| Crystal | Space group | System | Theory | Remark | Result |
|---|---|---|---|---|---|
| IrAsTe | P213 | Sb substituting for As, 1 in 8 | HISS | - | theoretical maximum gap around the Fermi energy 1.705 eV; theoretical gap between the highest occupied and lowest unoccupied levels 1.705 eV |
| Ag3CuPt6Ti2 | Cm | - | r2SCAN+SOC | - | E_f -0.45 eV per atom |
| Ir2ZrCa | P4/mmm | (110) surface, 6.8 Å film | r²SCAN | - | N(E) within ~0.2 eV of E_F 0.604 states/eV per atom |
| W3NbS2Se6 | Imm2 | neutral Se-on-S antisite, 24-atom cell, from the pure elements | SevenNet-l3i5 (machine-learned potential) | doubtful: it includes the strain energy of another functional's geometry | formation energy E_f 0.36 eV |
| La2Pt3AgSn4 | P-4m2 | Bi substituting for Sn (site 2 of 3), 1 in 16 | GGA-PBEsol | - | N(E) within ~0.4 eV of E_F 0.473 states/eV per atom |
| AlB2-type magnesium diboride | P6/mmm | substitutional Be on the Mg site, 1 in 24 | optB86b-vdW | - | N(E) within ~0.4 eV of E_F 0.216 states/eV per atom |
| Nb5Te | Cmmm | (010) surface, 6.9 Å film | HSE | - | work function Φ 4.83 eV |
| SnLaSe | P4/nmm | neutral Se-on-Sn antisite, 24-atom cell, from the pure elements | GGA-PBEsol | doubtful | formation energy E_f -1.00 eV |
| VTa4Ge3 | I4/mcm | (100) surface, 10.0 Å film | PET-OMAD-S (machine-learned potential) | - | surface energy σ 2.54 J m⁻² |
| WNbTa2S8 | P3m1 | neutral S vacancy (site 8 of 8), 48-atom cell, from the pure elements | rVV10 | - | formation energy E_f 3.69 eV |
| InMoO4 | Cmmm | (010) surface, 10.2 Å film | HSE | doubtful: it includes the strain energy of another functional's geometry | surface energy σ 0.85 J m⁻² |
| AlIn2ScO6 | C2/m | substitutional N on the O site (3-fold site), 1 in 24 | HSE12s | - | theoretical maximum gap around the Fermi energy 3.568 eV; theoretical gap between the highest occupied and lowest unoccupied levels 3.568 eV; total spin magnetic moment of the cell 1 μ_B; max. atomic spin moment m_s 0.746 μ_B |